Calculated properties

WPt4Cu3 [I4/mmm, no. 139] by PET-OMat-S (machine-learned potential) (remark: without LO-TO splitting) => highest zone-center phonon frequency 204 cm⁻¹
CrMnRuAs [F-43m] by DFT (PBEsol) (remark: doubtful; without LO-TO splitting) => highest zone-center phonon frequency 248 cm⁻¹
Rb2TeCl2Br4 [I4/m, no. 87] by PET-OMAD-S (machine-learned potential) (remark: without LO-TO splitting) => highest zone-center phonon frequency 255 cm⁻¹
MnRh5In4 [P4/mmm, no. 123] by DFT (PBEsol) (remark: without LO-TO splitting) => highest zone-center phonon frequency 248 cm⁻¹
IrNi4 [I4/m] by PET-OMat-S (machine-learned potential) (remark: without LO-TO splitting) => highest zone-center phonon frequency 254 cm⁻¹
IrPTe [Pmn21, no. 31] by DFT (PBEsol) (remark: without LO-TO splitting) => highest zone-center phonon frequency 415 cm⁻¹
MnAsSe [P21/c] by PET-OMat-S (machine-learned potential) (remark: without LO-TO splitting) => highest zone-center phonon frequency 327 cm⁻¹
BaCaSb [P4/nmm, no. 129] by MACE-MPA-0 (machine-learned potential) (remark: without LO-TO splitting) => highest zone-center phonon frequency 167 cm⁻¹
Sr2Mg6Sn3 [P-62m] by DFT (PBEsol) (remark: without LO-TO splitting) => highest zone-center phonon frequency 283 cm⁻¹
CdSn4Se5 [I4/mmm] by PET-OMat-S (machine-learned potential) (remark: without LO-TO splitting) => highest zone-center phonon frequency 152 cm⁻¹
Sc2Cr2CSi2 [C2/m, no. 12] by DFT (PBEsol) (remark: without LO-TO splitting) => highest zone-center phonon frequency 784 cm⁻¹
LaY2Cu [P4/mmm, no. 123] by MACE-MPA-0 (machine-learned potential) (remark: without LO-TO splitting) => highest zone-center phonon frequency 122 cm⁻¹
CaRuNiGa2 [I-4m2, no. 119] by MACE-MPA-0 (machine-learned potential) (remark: without LO-TO splitting) => highest zone-center phonon frequency 231 cm⁻¹
ScRhPtIn [I-4m2, no. 119] by DFT (PBEsol) (remark: without LO-TO splitting) => highest zone-center phonon frequency 257 cm⁻¹
MnFe3PtPd [Pmm2, no. 25] by DFT (PBEsol) (remark: doubtful; without LO-TO splitting) => highest zone-center phonon frequency 252 cm⁻¹
Ca2Ni2Zn [Immm, no. 71] by DFT (PBEsol) (remark: without LO-TO splitting) => highest zone-center phonon frequency 222 cm⁻¹
VRh5 [Cmmm] by SevenNet-l3i5 (machine-learned potential) (remark: without LO-TO splitting) => highest zone-center phonon frequency 203 cm⁻¹
Hf2NiGe2 [C2/m, no. 12] by DFT (PBEsol) (remark: without LO-TO splitting) => highest zone-center phonon frequency 317 cm⁻¹
La3Al3Si [Imm2, no. 44] by DFT (PBEsol) (remark: without LO-TO splitting) => highest zone-center phonon frequency 389 cm⁻¹
La4AuAg2Ga [R-3m, no. 166] by PET-OMAD-S (machine-learned potential) (remark: without LO-TO splitting) => highest zone-center phonon frequency 115 cm⁻¹
Pd2CuAl3 [P-3m1] by DFT (PBEsol) (remark: without LO-TO splitting) => highest zone-center phonon frequency 296 cm⁻¹
Ba2Rh [P-3m1, no. 164] by DFT (PBEsol) (remark: without LO-TO splitting) => highest zone-center phonon frequency 106 cm⁻¹
CoPtSe4 [P2/m] by optPBE-vdW (remark: without LO-TO splitting) => highest zone-center phonon frequency 260 cm⁻¹
RuNiSi [Pnma, no. 62] by MACE-MPA-0 (machine-learned potential) (remark: without LO-TO splitting) => highest zone-center phonon frequency 347 cm⁻¹
Cd3Hg2S3Se2 [C2, no. 5] by DFT (PBEsol) (remark: without LO-TO splitting) => highest zone-center phonon frequency 280 cm⁻¹
W7Mo5 [C2/m, no. 12] by PET-OMat-S (machine-learned potential) (remark: without LO-TO splitting) => highest zone-center phonon frequency 259 cm⁻¹
Ag2SbS3 [Imm2] by DFT (PBEsol) (remark: without LO-TO splitting) => highest zone-center phonon frequency 328 cm⁻¹
Ta4Ru3Al [P4/mmm, no. 123] by DFT (PBEsol) (remark: without LO-TO splitting) => highest zone-center phonon frequency 292 cm⁻¹
La2NiGaSi2 [Imm2, no. 44] by DFT (PBEsol) (remark: without LO-TO splitting) => highest zone-center phonon frequency 335 cm⁻¹
InGa4Sb5 [Imm2, no. 44] by DFT (PBEsol) (remark: without LO-TO splitting) => highest zone-center phonon frequency 219 cm⁻¹
V6W5Mo [Immm] by DFT (PBEsol) (remark: without LO-TO splitting) => highest zone-center phonon frequency 315 cm⁻¹
CaY2As2 [P4/mbm, no. 127] by DFT (PBEsol) (remark: without LO-TO splitting) => highest zone-center phonon frequency 222 cm⁻¹